PdAuCu3 [C2/c], [010], [100] shear strain component = +4.5%; PET-MAD-S 1.6 (machine-learned potential); strain energy Es: 5.053 meV atom⁻¹; shear component of the stress tensor: 2.716 GPa
Hf2RuGe2 [P4/mbm]; PET-OMat-S (machine-learned potential); wavenumber of the lowest-lying optical phonon at the Brillouin zone centre (negative if imaginary): 50.10 cm-1
Hf2ReMn3 [R-3m]; vdW-DF-C09; DOS within ~0.2 eV of EF: 0.831 states/eV per atom; spin polarization near the Fermi level: 29.31 %; maximum local spin moment: 1.204 Bohr magnetons
Mg8TiSi3Se16 [Pm]; DFT-PBEsol; electron effective mass m*: 2.32 m_e
WMoIr2Ru4 [Amm2]; DFT-PBEsol; ΔHf: -0.2 eV/atom
Na3GaI4 [I4/mmm], +3% [110] uniaxial strain; MS2; calculated direct gap Eg,dir: 2.319 eV
Ca2Ni3CuGaSi [P3m1]; DFT-HSE06; DOS within ~0.2 eV of EF: 0.410 states/eV per atom
MgZn5S3Te3 [P3m1]; DFT-r2SCAN; electron effective mass m*: 0.18 m_e
BaSb4O6 [P4/mmm], cell parameters taken from BaV4O6; revTPSS; DOS within ~0.4 eV of EF: 0.182 states/eV per atom
ordered LiIn0.5Al0.5Se0.75S1.25 [P1], (100) plane strained biaxially by +1%; CAM-B3LYP; calculated bandgap: 6.3 eV
Ca2Ir2Al [Immm], +1.5% uniaxial strain along [001]; DFT-r2SCAN; atomic volume: 21 Å^3/atom
Cs2MnF6 [P-3m1]; DFT-HSE06; maximum local spin moment: 2.885 Bohr magnetons
PtSi4 [Ccce], at a pressure of 2.5 GPa; v2-sregTM; DOS within ~0.2 eV of EF: 0.103 states/eV per atom
Sc3SbIn2F14 [Imm2], at 20 GPa; DFT-HSE06; calculated bandgap: 4.2 eV
VSn2S2Se4 [C2/m], cell parameters taken from TaSn2S2Se4; rev-vdW-DF2; DOS within ~0.2 eV of EF: 0.500 states/eV per atom; spin polarization near the Fermi level: 49.04 %; maximum local spin moment: 0.827 Bohr magnetons
Ba2RhPdSn4 [Amm2]; AM05 (remark: doubtful: the k-mesh, or the interpolation on it, may be too coarse); DOS within ~0.2 eV of EF: 0.461 states/eV per atom
EuAu [Cmcm], +1.6% biaxial strain in the (001) plane; DFT-PBEsol; lattice parameter along the a axis: 4.085 Å; length of lattice vector b: 11.28 Å; c lattice constant: 4.516 Å; density: 11.14 g/cc; mean NN distance: 3.011 Å; min. Au–1NN distance: 2.907 Å
dry ice (CO2), +3% [110] uniaxial strain; HLE17 (remark: doubtful); mh* (harmonic average over directions): 6.641 m_e
PtCo4Ni3 [Pmm2]; BLYP; DOS within ~0.2 eV of EF: 1.108 states/eV per atom; spin polarization near the Fermi level: -71.53 %; maximum local spin moment: 1.697 Bohr magnetons
La2Er2In2O [I4/mmm]; DFT-r2SCAN; spin polarization near the Fermi level: -80.92 %; maximum local spin moment: 2.851 Bohr magnetons
Y4Rh2Co2BC [I4/mmm]; DFT-PBEsol; DOS within ~0.2 eV of EF: 0.777 states/eV per atom; spin polarization near the Fermi level: -9.92 %; maximum local spin moment: 0.299 Bohr magnetons
Mg2CuAlTe4 [I-42m]; DFT-PBEsol; electron effective mass m*: 0.14 m_e
TiNbNi2Zn2 [P-3m1], (0001) plane strained biaxially by -0.75%; DFT-r2SCAN; lattice parameter along the a axis: 4.222 Å; c lattice constant: 5.156 Å; density: 8.115 g/cc; mean NN distance: 2.485 Å; min. Zn–1NN distance: 2.438 Å; longest Zn bond length in the first coordination shell: 2.779 Å
Cu2HgSiS2TeSe [P1]; DFT-PBEsol; atomic volume: 22 Å^3/atom